Simulation summary

Calculations on the (100) surface of TiNb4 in C2/m (6.7 Å film) with DFT-PBEsol yield a calculated band gap of 0.0 eV.
With DFT-PBEsol, we obtain for intermetallic YIn₆ in P4/nbm an elastic constant C33 of 119.4 GPa, an elastic constant C44 of 17.47 GPa, a Poisson's ratio (Hill average) of 0.333, a longitudinal speed of sound in a polycrystal of 3.370 km/s, a transverse speed of sound in a polycrystal of 1.688 km/s and an elastic Debye temperature of 191.2 K.